At the r2SCAN+rVV10 level, Rb₂WS₄(101) surface [Pnma] (terminated by 2 S over Rb) shows a filled surface states above valence top of 0.42 eV and a tensile surface stress averaged over directions of 0.0 N/m.